Calculated properties

When the surface reaction SiI$_{3}$_ads → SiI$_{2}$_ads + I_ads on single-crystal Mo(110) is calculated with r2SCAN+rVV10//rev-vdW-DF2 (remark: the same calculation in rev-vdW-DF2 missed its lab check; a reactant or product has no intact minimum; further bonds break past the saddle), the forward barrier E$_{a}$,fwd, referenced to the adsorbed reactant is 0.02 eV. When the reaction cyclo[C(CH3)(O)CHCHCHCH]* → (MeCp)* + O* on Ru(0001) is calculated with RPBE//rev-vdW-DF2, the forward barrier E$_{a}$,fwd, referenced to the adsorbed reactant is 0.31 eV. We ran optB88-vdW//rev-vdW-DF2 on the elementary step CH$_{3}$CHCH* → CH$_{3}$CCH* + H* on the Si-terminated (011) surface of IrSi (axes b < a < c) (remark: the same calculation in rev-vdW-DF2 missed its lab check) and found that its forward barrier E$_{a}$,fwd, referenced to the adsorbed reactant is 1.06 eV. We ran r2SCAN+rVV10//rev-vdW-DF2 on Rh(CH$_{2}$CHCH$_{2}$)$_{3}$* → Rh(CH$_{2}$CHCH$_{2}$)$_{2}$(CH$_{2}$CHCH)* + H* on Rh(111) precovered with 12.7 H/nm² (1.57 nm² cell) (remark: the same calculation in rev-vdW-DF2 missed its lab check on clean surfaces' barriers; the slab's lower magnetic state isn't used) and found that its forward barrier E$_{a}$,fwd, referenced to the adsorbed reactant is 0.64 eV and its coverage-induced shift of the transition-state energy from its clean-surface value, both relative to the gas phase is 0.20 eV. When the reaction Ir(CH2CHCHCH2)(Cp)* → Ir(cyclo[CCHCHCHCH])(CH2CHCHCH2)* + H* on Ir(111) is calculated with rev-vdW-DF2 (remark: this method missed its lab check), the forward barrier E$_{a}$,fwd, referenced to the adsorbed reactant is 0.41 eV and the transition-state energy relative to the gas-phase reactant is -0.60 eV. We ran r2SCAN+rVV10//rev-vdW-DF2 on the reaction CH3NH2* → CH3* + NH2* on N/Ti-terminated TiN(100) (remark: the same calculation in rev-vdW-DF2 missed its lab check) and found that its forward barrier E$_{a}$,fwd, referenced to the adsorbed reactant is 1.99 eV and its transition-state energy relative to the gas-phase reactant is 0.87 eV. When splitting of adsorbed cyclo[CH(SiCl$_{2}$)CHCHCHCH] into adsorbed Cp and adsorbed SiCl$_{2}$ on the Co/Si-terminated (110) facet of CoSi$_{2}$ is calculated with RPBE//rev-vdW-DF2 (remark: the saddle has no imaginary mode on a rigid slab), the forward barrier E$_{a}$,fwd, referenced to the adsorbed reactant is 0.91 eV. When *CHNH → *HCN + *H on the Al/Co-terminated CoAl(110) facet is calculated with r2SCAN+rVV10//rev-vdW-DF2 (remark: the same calculation in rev-vdW-DF2 missed its lab check; the energy of spin polarization is rev-vdW-DF2's; the slab's lower magnetic state isn't used), the forward barrier E$_{a}$,fwd, referenced to the adsorbed reactant is 1.32 eV. When the reaction SiCl* → Cl* + Si* on Si-terminated HfSi(210) (axes b < c < a) is calculated with optB88-vdW//rev-vdW-DF2 (remark: the same calculation in rev-vdW-DF2 missed its lab check), the forward barrier E$_{a}$,fwd, referenced to the adsorbed reactant is 0.18 eV. We ran rev-vdW-DF2 on the surface reaction cyclo[CH(SiH$_{3}$)CHCHCHCH]* → cyclo[CH(SiH$_{2}$)CHCHCHCH]* + H* over the Si-terminated (111) plane of NiSi$_{2}$ (remark: this method missed its lab check) and found that its forward barrier E$_{a}$,fwd, referenced to the adsorbed reactant is 1.44 eV and its transition-state energy relative to the gas-phase reactant is 0.11 eV. We ran RPBE//rev-vdW-DF2 on the reaction MoO2I2* → MoOI2* + O* on Si-terminated Mo5Si3(110) (remark: it probably has a faster way to split) and found that its forward barrier E$_{a}$,fwd, referenced to the adsorbed reactant is 0.48 eV and its transition-state energy relative to the gas-phase reactant is -1.02 eV. When the reaction AlH(iPr-amd)* → AlH* + iPr-amd* on Cu(111) (iPr-amd: N,N'-diisopropylacetamidinate) is calculated with RPBE//rev-vdW-DF2 (remark: DFT didn't follow the whole path), the forward barrier E$_{a}$,fwd, referenced to the adsorbed reactant is 2.25 eV. When *AlH(CH$_{3}$) → *Al(CH$_{3}$) + *H on the Al/Ir-terminated IrAl(110) facet is calculated with rev-vdW-DF2 (remark: this method missed its lab check; a bond is so stretched that an adsorbate may be little more than its pieces), the forward barrier E$_{a}$,fwd, referenced to the adsorbed reactant is 0.15 eV. When SiICH$_{2}$CHCH$_{2}$* → CH$_{2}$CHCH$_{2}$* + SiI* on Si-terminated PtSi(011) (lattice parameters b < a < c) is calculated with rev-vdW-DF2 (remark: this method missed its lab check), the forward barrier E$_{a}$,fwd, referenced to the adsorbed reactant is 0.59 eV. When the reaction Al(iPr-amd)(CH3)* → Al(iPr-amd)* + CH3* on Al-terminated θ-CuAl2(001) (iPr-amd: N,N'-diisopropylacetamidinate) is calculated with RPBE//rev-vdW-DF2 (remark: the top lies below the separated reactants or products), the forward barrier E$_{a}$,fwd, referenced to the adsorbed reactant is -0.05 eV. We ran r2SCAN+rVV10//rev-vdW-DF2 on the elementary step Ta(NH)Br* → Ta(HBr)N* on the N termination of ε-TaN(10-11) (remark: the same calculation in rev-vdW-DF2 missed its lab check) and found that its forward barrier E$_{a}$,fwd, referenced to the adsorbed reactant is 3.00 eV. We ran optB88-vdW//rev-vdW-DF2 on bond scission in adsorbed C$_{2}$H$_{6}$ to give 2 CH$_{3}$* on the Si/Ti-terminated surface of Ti$_{5}$Si$_{3}$(0001) (remark: the same calculation in rev-vdW-DF2 missed its lab check; the program warned about an electronic state) and found that its forward barrier E$_{a}$,fwd, referenced to the adsorbed reactant is 1.70 eV and its transition-state energy relative to the gas-phase reactant is 1.31 eV. We ran rev-vdW-DF2 on the reaction SiBr2I* → SiBr2* + I* on Si-terminated ZrSi2(021) (axes c < a < b) (remark: this method missed its lab check) and found that its forward barrier E$_{a}$,fwd, referenced to the adsorbed reactant is 0.01 eV. When Ru–ring bond cleavage on Al-terminated RuAl(100) (Ru(cyclo[CH$_{2}$CHCHCHCHCH])(CO)$_{3}$* → Ru(CO)$_{3}$* + cyclo[CH$_{2}$CHCHCHCHCH]*) is calculated with optB88-vdW//rev-vdW-DF2 (remark: the same calculation in rev-vdW-DF2 missed its lab check), the forward barrier E$_{a}$,fwd, referenced to the adsorbed reactant is 0.06 eV. We ran optB88-vdW//rev-vdW-DF2 on the dissociation of SiH$_{3}$F* into SiH$_{3}$* and F* on Si-terminated hexagonal MoSi$_{2}$(10-11) (remark: the same calculation in rev-vdW-DF2 missed its lab check) and found that its forward barrier E$_{a}$,fwd, referenced to the adsorbed reactant is 0.84 eV and its transition-state energy relative to the gas-phase reactant is 0.53 eV. We ran RPBE//rev-vdW-DF2 on the reaction C2H5* → C2H4* + H* on Al/Ni-terminated NiAl(110) and found that its forward barrier E$_{a}$,fwd, referenced to the adsorbed reactant is 0.94 eV. When the dissociation step *CH$_{2}$C → *CH$_{2}$ + *C on the Si-terminated (10-12) facet of NbSi$_{2}$ is calculated with rev-vdW-DF2 (remark: this method missed its lab check), the forward barrier E$_{a}$,fwd, referenced to the adsorbed reactant is 1.19 eV. We ran RPBE//rev-vdW-DF2 on the reaction Ti(N(CH3)2)2Cl* → Ti(N(CH3)2)2* + Cl* on Al-terminated γ-TiAl(110) (remark: may include the slab's own magnetism) and found that its forward barrier E$_{a}$,fwd, referenced to the adsorbed reactant is 0.42 eV. When the reaction SiBr3Cl* → SiBr2Cl* + Br* on Si-terminated C54-TiSi2(111) is calculated with rev-vdW-DF2 (remark: this method missed its lab check), the forward barrier E$_{a}$,fwd, referenced to the adsorbed reactant is 0.36 eV and the transition-state energy relative to the gas-phase reactant is -0.11 eV. We ran RPBE//rev-vdW-DF2 on *CH$_{3}$CHC → *CH$_{2}$CHC + *H on the Ni/Si-terminated NiSi(111) facet and found that its forward barrier E$_{a}$,fwd, referenced to the adsorbed reactant is 1.28 eV. When Mo(PF$_{3}$)$_{4}$(a) → Mo(PF$_{3}$)$_{3}$(a) + PF$_{3}$(a) at the Si-terminated Mo$_{3}$Si(110) surface is calculated with RPBE//rev-vdW-DF2, the forward barrier E$_{a}$,fwd, referenced to the adsorbed reactant is 0.76 eV. We ran RPBE//rev-vdW-DF2 on the reaction Co(iPr-amd)* → Co* + iPr-amd* on Co(0001) (iPr-amd: N,N'-diisopropylacetamidinate) and found that its forward barrier E$_{a}$,fwd, referenced to the adsorbed reactant is 0.85 eV. We ran r2SCAN+rVV10//rev-vdW-DF2 on the reaction SiFN(CH3)2* → SiN(CH3)2* + F* on Si-terminated MnP-type RhSi(011) (axes b < a < c) (remark: the same calculation in rev-vdW-DF2 missed its lab check) and found that its forward barrier E$_{a}$,fwd, referenced to the adsorbed reactant is 0.97 eV. We ran RPBE//rev-vdW-DF2 on the CH$_{3}$CH$_{2}$CH$_{2}$* → CH$_{3}$CHCH$_{2}$* + H* step on ruthenium/silicon-terminated CsCl-type RuSi(110) and found that its forward barrier E$_{a}$,fwd, referenced to the adsorbed reactant is 0.83 eV. We ran RPBE//rev-vdW-DF2 on the reaction Ti(CH3CH(CH3)O)2* → Ti(CH3CH(CH3)O)* + CH3CH(CH3)O* on Al-terminated Al3Ti(110) (remark: the program warned about an electronic state) and found that its forward barrier E$_{a}$,fwd, referenced to the adsorbed reactant is 1.01 eV. When the reaction AlCpI* → Al(Cp)* + I* on Al-terminated Al3Ta(110) is calculated with optB88-vdW//rev-vdW-DF2 (remark: the same calculation in rev-vdW-DF2 missed its lab check), the forward barrier E$_{a}$,fwd, referenced to the adsorbed reactant is 0.26 eV. We ran RPBE//rev-vdW-DF2 on the surface reaction AlH$_{2}$_ads → AlH_ads + H_ads on single-crystal W(110) and found that its forward barrier E$_{a}$,fwd, referenced to the adsorbed reactant is 0.09 eV.